RbMnPaSe4 (#11) | r²SCAN+rVV10 | nearest neighbours (Mn–Se): 2.42 Å | nearest neighbours (Pa–Se): 2.78 Å | nearest neighbours (Rb–Se): 3.26 Å
TbHg3 (#194) | r2SCAN | absorption of a small sphere in water (400 to 700 nm): 20 μm²/μm³ | absorption of a small sphere in water (700 to 1350 nm): 3.3 μm²/μm³
Rb3NpF8 (#139) | r²SCAN shifted to the HSE06 gap | refractive index at long wavelengths: 1.50 | electronic permittivity: 2.24 | refractive index at 589 nm: 1.51 | birefringence at long wavelengths: 0.006 | birefringence at 589 nm: 0.006 | Abbe number: 51
Mg2Pd4Sn3 (#12) | r2SCAN | volume: 18 Å³ per atom
Ca3Pd2Pt (#65) | r2SCAN | unscreened plasma energy of free electrons: 3.65 eV | lowest plasmon: 10.06 eV | plasmonic quality −ε1/ε2 at 633 nm: 1.2 | sunlight absorbed by an opaque piece: 32 % | daylight through a 10 nm film: 43 % | width of hyperbolic range: 0.00 eV
FrSr2Nb3O10 (#123) | r²SCAN shifted to the HSE06 gap | refractive index at long wavelengths: 2.05 | electronic permittivity: 4.20 | refractive index at 589 nm: 2.10 | birefringence at long wavelengths: 0.044 | birefringence at 589 nm: 0.038 | Abbe number: 26
Zr5PtZn4 (P4/mmm) | r2SCAN | colour CIELAB (L*): 80 | colour CIELAB (a*): -3 | colour CIELAB (b*): 4 | colour CIELAB (C*): 5
Fr3TiTe3 (#12) | r²SCAN+rVV10 | energy above hull: 0.0 meV/atom | density: 5.63 g/cm³ | formation energy with spin-orbit coupling: -1.130 eV/atom